Simulation summary

the Zn$_2$IrGe(0001) surface [P6$_3$/mmc] (8.2 Å film) was studied in rev-vdW-DF2, where its mean density of states in a window of roughly ±0.2 eV centred on E$_F$ equals 0.253 states/eV per atom.
Within DFT (r2SCAN), OsTiSr$_2$O$_6$ [Fm$\bar{3}$m] is found to have a lattice constant a of 7.843 angstrom.
A neutral Mg vacancy (next to 2 Ga and 10 Mg) in Mg14CrGa [P-6m2] (32-atom cell) was studied in DFT (r2SCAN), where its average outward displacement of the defect's nearest neighbors equals -0.042 angstrom and its maximum host-atom displacement equals 0.164 angstrom.
Within DFT (r2SCAN), the Al$_4$Ir$_3$(0001) surface [R$\bar{3}$m] (6.7 Å film) is found to have a mean density of states in a window of roughly ±0.2 eV centred on E$_F$ of 0.399 states/eV per atom.